Calculated properties

compound & space group & functional & result \\
\hline
Cs2ReBrCl5 & I4mm & r2SCAN+rVV10 & 5p orbital population per Cs atom (occupied states) 6.0; centre of gravity of the occupied Cs 5p states with respect to the top of the valence band -6.96 eV; 5d orbital population per Re atom (occupied states) 5.0; centre of gravity of the occupied Re 5d states with respect to the top of the valence band -2.92 eV; 4p orbital population per Br atom (occupied states) 5.4; centre of gravity of the occupied Br 4p states with respect to the top of the valence band -2.06 eV \\
Y8Si3AsTe3 & R-3m, rhombohedral & r2SCAN+rVV10 & 4d orbital population per Y atom (occupied states) 2.0; 3p orbital population per Si atom (occupied states) 3.3; Si 3p-band center vs. E_F (occupied states) -1.70 eV; 4s orbital population per As atom (occupied states) 1.5; As 4s-band center vs. E_F (occupied states) -10.91 eV; 4p orbital population per As atom (occupied states) 4.0 \\